DFT results

crystal & space group & system & functional & remark & smallest vertical energy difference, up to 5 eV, between the electron band and the next band near the conduction band edge in HSE06 [eV] \\
\hline
Ga2CdMg2BaGe2O10F2 & C2 & carriers: electrons & HSE & - & 1.51 \\
strontium erbium telluride SrEr2Te4 & R-3m & carriers: electrons & HSE & without spin-orbit coupling & 0.62 \\
Mg4Sb2O9 & P-3c1 & carriers: electrons & HSE & - & 0.64 \\
Sr2BeSO6H2F2 & C2 & - & HSE & - & 1.27 \\